P21/m TiS3(10-1) on R-3m Ba3Nb2O8(01-12) by r2SCAN+rVV10 with HSE06 band edges → valence offset (film less substrate) 1.81 eV, conduction offset (film less substrate) -3.30 eV
amorphous SiN₁.₀₄O₀.₄₄ on gallium antimonide by DFT (r2SCAN) (remark: a learned potential made the glass; this method failed its lab check) → insulator density 2.609 g/cm³, insulator's optical permittivity 3.225
hexagonal Ti₂AlN(0001)/tetragonal bismuth oxyselenide (103) interface by r2SCAN+rVV10 (remark: this method failed a lab check: work of separation) → work of separation 3.89 J/m²
tetragonal Ba₂HfS₄(001)/orthorhombic CsCuO(100) stack by r2SCAN+rVV10 with HSE06 band edges → valence offset (film less substrate) -1.10 eV, conduction offset (film less substrate) -1.66 eV
hexagonal titanium(0001)/tetragonal CdZnTe₂(100) [zincblende (110)] interface by r2SCAN+rVV10 (remark: this method failed a lab check: work of separation) → work of separation 2.23 J/m²
Au(111) on ZnF2(100) (rutile structure) by r2SCAN+rVV10 (remark: this method failed a lab check: a work of adhesion's change between two substrates) → work of separation 0.39 J/m², work of adhesion (at most twice the metal's surface energy) 0.39 J/m², contact angle 133 degrees
gold(111) coating on quartz-structured silica(0001) by r2SCAN+rVV10 (remark: this method failed a lab check: a work of adhesion's change between two substrates) → work of separation 0.35 J/m², work of adhesion (at most twice the metal's surface energy) 0.35 J/m², contact angle 136 degrees; vs experiment: Au on SiO2: work of adhesion 0.227 J/m² (1353 K, liquid metal, in high vacuum, sessile drop)
HfC on AlN(0001) by DFT (r2SCAN) → interface energy 1.21 J/m²
amorphous SiO2/largely crystalline HfO2 with an oxide layer of 75% V and 25% Sr by r2SCAN with HSE06's opening (remark: a learned potential made the glass) → computed slab gap 3.065 eV
orthorhombic AlGaN₂(010) [wurtzite (10-10)]/rhombohedral indium monoselenide (0001) interface by r2SCAN+rVV10 → work of separation 0.37 J/m², shortest distance across 2.90 Å, interface dipole 0.35 eV
Pb₀.₅Sr₀.₅SnO₃/lanthanum scandate interface, (001) orientation, at the in-plane lattice constant of LaScO₃ by a dielectric-dependent hybrid + spin-orbit coupling → hole barrier from the first layer into the second 0.461 eV, computed first layer's gap 3.302 eV, computed second layer's gap 6.168 eV
rhombohedral rhodium trifluoride (0001)/hexagonal boron nitride (0001) interface by r2SCAN+rVV10 → work of separation 0.45 J/m², shortest distance across 2.20 Å, interface dipole 3.48 eV
hexagonal yttrium disilicide (11-20)/hexagonal BaAgSb(10-10) stack by r2SCAN+rVV10 with HSE06 band edges (remark: this method failed a lab check: a barrier's change between two metals on one substrate) → electron barrier 0.58 eV, hole barrier -0.23 eV
ruthenium aluminide (110) coating on yttrium orthovanadate (110) by r2SCAN+rVV10 (remark: this method failed its lab check) → work of separation 1.04 J/m², work of adhesion (at most twice the metal's surface energy) 1.04 J/m², contact angle 128 degrees
AlSb₀.₅₆₂₅As₀.₄₃₇₅/GaSb₀.₈₁₂₅As₀.₁₈₇₅ interface, (001) orientation, at the in-plane lattice constant of InP by HSE06 + spin-orbit coupling → electron barrier from the first layer into the second -0.155 eV, hole barrier from the first layer into the second -0.695 eV, computed first layer's gap 1.480 eV, computed second layer's gap 0.630 eV
Cu(001) on CaWO4(001) (scheelite structure) by r2SCAN+rVV10 with HSE06 band edges → electron barrier 0.99 eV
cubic zirconia(110)/tetragonal potassium tetrachloropalladate(II) (201) interface by r2SCAN+rVV10 → work of separation 0.52 J/m², shortest distance across 2.59 Å, interface dipole 0.86 eV
cubic Sc₄C₃(110)/cubic lithium zinc phosphide (110) stack by r2SCAN+rVV10 with HSE06 band edges → valence offset (film less substrate) 1.36 eV, conduction offset (film less substrate) 0.48 eV
oxygen on an interstitial interface site of an Y₃Si₅(0001) film on Si(111), 1.3×10¹⁴ per cm² by DFT (r2SCAN) (remark: another sort of site lies lower; an idealized interface; this method failed its lab check) → electron barrier 0.19 eV, hole barrier 0.59 eV
TaTl in contact with amorphous hafnium oxide by DFT (r2SCAN) (remark: a learned potential made the glass) → work function of the parted electrode 3.808 eV, unrelaxed work of separation 0.622 J/m²
Pd_Ti substitutional defect at the interface between TiSi(111) and Si(001), 1.12×10¹⁴ per cm² by hybrid DFT (HSE06) (remark: another sort of site lies lower; an idealized interface; the same calculation in r2SCAN failed its lab check) → electron barrier 0.56 eV, hole barrier 0.59 eV
amorphous Zr₀.₁Ge₀.₉O₂ on 1L-WSe₂ by DFT (r2SCAN) (remark: a learned potential made the glass; this method failed its lab check) → insulator density 3.614 g/cm³, insulator's optical permittivity 2.650
ZnSe₀.₁₂₅S₀.₈₇₅/Ga₀.₂₅Al₀.₇₅P interface, (110) orientation, at the in-plane lattice constant of AlP by HSE06 + spin-orbit coupling → hole barrier from the first layer into the second -0.657 eV, computed first layer's gap 3.059 eV, computed second layer's gap 2.241 eV
lead(111) coating on tin dioxide (110) by r2SCAN+rVV10 with HSE06 band edges → electron barrier -0.49 eV
zinc(0001) coating on yttrium orthosilicate (−111) by r2SCAN+rVV10 (remark: this method failed a lab check: a work of adhesion's change between two substrates) → work of separation 0.77 J/m², work of adhesion (at most twice the metal's surface energy) 0.77 J/m²
TiNi2Ga on AlGaAs2(110) by r2SCAN with HSE06 band edges (remark: this method failed its lab check) → electron barrier 0.74 eV, hole barrier 1.00 eV
cadmium sulfide/MgS₀.₃₇₅Se₀.₃₁₂₅Te₀.₃₁₂₅ interface, (001) orientation, at the in-plane lattice constant of InP by HSE06 + spin-orbit coupling → electron barrier from the first layer into the second 1.354 eV, hole barrier from the first layer into the second -0.483 eV, computed first layer's gap 2.092 eV, computed second layer's gap 2.963 eV
cubic copper(100)/cubic strontium titanate (100) interface by r2SCAN+rVV10 (remark: this method failed a lab check: work of separation) → work of separation 1.35 J/m²
cubic lanthanum monosulfide (100)/hexagonal Ta₃AlC₂(0001) interface by r2SCAN+rVV10 → work of separation 2.07 J/m², shortest distance across 2.63 Å, contact potential -3.07 eV
Fm-3m TiN(100) on P63/mmc Hf3Al3C5(0001) by r2SCAN+rVV10 → work of separation 2.03 J/m², shortest distance across 1.95 Å, contact potential -0.51 eV
orthorhombic zinc orthostannate (100) [spinel (110)]/cubic aluminum antimonide (110) interface by r2SCAN+rVV10 → work of separation 1.75 J/m², shortest distance across 1.74 Å, interface dipole 0.29 eV
antimony replacing silicon at the interface between type-B CoSi₂(111) and Si(111), 1.95×10¹⁴ per cm² by DFT (r2SCAN) (remark: the contact is strongly strained; a lone dopant may differ; an idealized interface; this method failed its lab check) → segregation energy (from the interior of Si) -0.84 eV, segregation energy (from the interior of CoSi2) -1.15 eV, partition energy (inside CoSi2 less inside Si) 0.30 eV